First-principles data

Task: estimate the DD-PBE0 on HSE06 geometries result for V_Ga in α-gallium mononitride (charge -2, spin 1/2, about Cs symmetry, nucleus: Ga with 4 N at 1.94 to 1.96 Å, 4.74 Å from the atom with the most spin, mean of 2 alike).
Answer: nuclear quadrupole coupling constant (NQCC) of gallium-69 2.95 MHz and atomic spin population (Voronoi partitioning) 0.003 electrons